DFT results

We ran r²SCAN+rVV10 on an isolated slab with 6 metal-atom layers built from bulk P21/c Hf0.5Zr0.5O2 in the (111) orientation (Hf and Zr in alternate planes, bare, doped with 1 Ti for Hf per 49 Å² cell, dopants in the outermost cation layer) (remark: not checked against measurements) and found that its average bond-vector change from doping in cation layer 1, counting from the doped side is 0.20 Å, its average bond-vector change from doping in cation layer 2, counting from the doped side is 0.06 Å, its average bond-vector change from doping in cation layer 3, counting from the doped side is 0.02 Å, its average bond-vector change from doping in cation layer 4, counting from the doped side is 0.01 Å, its average bond-vector change from doping in cation layer 5, counting from the doped side is 0.01 Å and its average bond-vector change from doping in cation layer 6, counting from the doped side is 0.00 Å.

We ran r²SCAN+rVV10 on a substrate-free SnO2 film (tetragonal rutile, P42/mnm) with (110) orientation and 6 layers of cations (2×1, bare, 1 Ge for Sn per cell (43 Å²), dopants in the cation layer just beneath the outermost one) (remark: not checked against measurements) and found that its average bond-vector change from doping in cation layer 1, counting from the doped side is 0.04 Å, its average bond-vector change from doping in cation layer 2, counting from the doped side is 0.07 Å, its average bond-vector change from doping in cation layer 3, counting from the doped side is 0.05 Å, its average bond-vector change from doping in cation layer 4, counting from the doped side is 0.01 Å, its average bond-vector change from doping in cation layer 5, counting from the doped side is 0.01 Å and its average bond-vector change from doping in cation layer 6, counting from the doped side is 0.00 Å.

When a free-standing (001) film of 6 cation layers cut from monoclinic (P21/c) HfO2 (2×1 cell, bare, doped with 1 La for Hf and 1 interstitial H per 53 Å² cell, dopants in the second cation layer) is calculated with r²SCAN+rVV10 (remark: not checked against measurements; includes a lasting rearrangement of the host; includes a move of the H to the surface), the average bond-vector change from doping in cation layer 1, counting from the doped side is 0.64 Å, the average bond-vector change from doping in cation layer 2, counting from the doped side is 0.38 Å, the average bond-vector change from doping in cation layer 3, counting from the doped side is 0.12 Å, the average bond-vector change from doping in cation layer 4, counting from the doped side is 0.05 Å, the average bond-vector change from doping in cation layer 5, counting from the doped side is 0.03 Å and the average bond-vector change from doping in cation layer 6, counting from the doped side is 0.02 Å.

We ran r²SCAN+rVV10 on I41/amd TiO2 (anatase) as a freestanding (101) slab 6 cation layers thick (2×1 cell, bare, 1 Ca_Ti + 1 V_O per 39 Å² cell, dopants in the second cation layer) (remark: not checked against measurements) and found that its average bond-vector change from doping in cation layer 1, counting from the doped side is 0.12 Å, its average bond-vector change from doping in cation layer 2, counting from the doped side is 0.58 Å, its average bond-vector change from doping in cation layer 3, counting from the doped side is 0.09 Å, its average bond-vector change from doping in cation layer 4, counting from the doped side is 0.03 Å, its average bond-vector change from doping in cation layer 5, counting from the doped side is 0.02 Å and its average bond-vector change from doping in cation layer 6, counting from the doped side is 0.01 Å.

When I41/amd TiO2 (anatase) as a freestanding (101) slab 6 cation layers thick (2×1, no adsorbates, 1 Al_Ti + 1 F_O / 39 Å², dopants mid-film) is calculated with r²SCAN+rVV10 (remark: not checked against measurements), the mean Δ bond vector, doped vs undoped, cation layer 1 from the surface, symmetrized over both faces is 0.01 Å, the mean Δ bond vector, doped vs undoped, cation layer 2 from the surface, symmetrized over both faces is 0.02 Å and the mean Δ bond vector, doped vs undoped, cation layer 3 from the surface, symmetrized over both faces is 0.07 Å.

We ran r²SCAN+rVV10 on an isolated slab with 6 metal-atom layers built from bulk P21/c ZrO2 in the (-111) orientation (2 Zr replaced by Ga in the middle of the film, with 1 O vacancy, per 44 Å² cell, no adsorbates) (remark: not checked against measurements) and found that its mean Δ bond vector, doped vs undoped, cation layer 1 from the surface, symmetrized over both faces is 0.09 Å, its mean Δ bond vector, doped vs undoped, cation layer 2 from the surface, symmetrized over both faces is 0.14 Å and its mean Δ bond vector, doped vs undoped, cation layer 3 from the surface, symmetrized over both faces is 0.32 Å.

When free-standing α-Al2O3 in the corundum structure (R-3c, (10-10) slab, thickness = 8 cation layers) ((hkl) relative to a 4.8 Å × 4.8 Å × 13.0 Å cell, 2 × 1 in-plane supercell, adsorbate-free, 1 Y on Al sites per 123 Å² cell, dopants in the slab's central layers) is calculated with r²SCAN+rVV10 (remark: not checked against measurements), the mean Δ bond vector, doped vs undoped, cation layer 1 from the surface, symmetrized over both faces is 0.04 Å, the mean Δ bond vector, doped vs undoped, cation layer 2 from the surface, symmetrized over both faces is 0.05 Å, the mean Δ bond vector, doped vs undoped, cation layer 3 from the surface, symmetrized over both faces is 0.07 Å and the mean Δ bond vector, doped vs undoped, cation layer 4 from the surface, symmetrized over both faces is 0.08 Å.

When I41/amd TiO2 (anatase) as a freestanding (101) slab 6 cation layers thick (2×1 cell, bare, 2 Gd on Ti sites and 1 O vacancy per 39 Å² cell, dopants in the middle layers) is calculated with r²SCAN+rVV10 (remark: not checked against measurements), the mean Δ bond vector, doped vs undoped, cation layer 1 from the surface, symmetrized over both faces is 0.05 Å, the mean Δ bond vector, doped vs undoped, cation layer 2 from the surface, symmetrized over both faces is 0.19 Å and the mean Δ bond vector, doped vs undoped, cation layer 3 from the surface, symmetrized over both faces is 0.53 Å.

We ran r²SCAN+rVV10 on a free-standing (001) film of 6 cation layers cut from polar orthorhombic (Pca21) ZrO2 (polar axis c, 1×2 cell, with 2 × (OH⁻ added on the positive face and H⁺ added on the negative face), doped with 2 Nd for Zr and 1 O vacancy per 53 Å² cell, dopants in the outermost cation layer at the polarization's negative face) (remark: not checked against measurements) and found that its mean doping-induced bond-vector change in cation layer 1 from the positive polar face is 0.00 Å, its mean doping-induced bond-vector change in cation layer 2 from the positive polar face is 0.01 Å, its mean doping-induced bond-vector change in cation layer 3 from the positive polar face is 0.02 Å, its mean doping-induced bond-vector change in cation layer 4 from the positive polar face is 0.07 Å, its mean doping-induced bond-vector change in cation layer 5 from the positive polar face is 0.29 Å and its mean doping-induced bond-vector change in cation layer 6 from the positive polar face is 0.98 Å.

We ran r²SCAN+rVV10 on a slab model of the orthorhombic Pca21 HfO2 (111) surface (free-standing, 6 cation layers) (polar axis c, 1 × (OH⁻ on +P face, H⁺ on −P face) per 45 Å² cell, 2 Gd on Hf sites and 1 O vacancy per cell, dopants in the outermost cation plane on the negative side) (remark: not checked against measurements; includes a lasting rearrangement of the host) and found that its mean doping-induced bond-vector change in cation layer 1 from the positive polar face is 0.00 Å, its mean doping-induced bond-vector change in cation layer 2 from the positive polar face is 0.00 Å, its mean doping-induced bond-vector change in cation layer 3 from the positive polar face is 0.01 Å, its mean doping-induced bond-vector change in cation layer 4 from the positive polar face is 0.02 Å, its mean doping-induced bond-vector change in cation layer 5 from the positive polar face is 0.12 Å and its mean doping-induced bond-vector change in cation layer 6 from the positive polar face is 0.66 Å.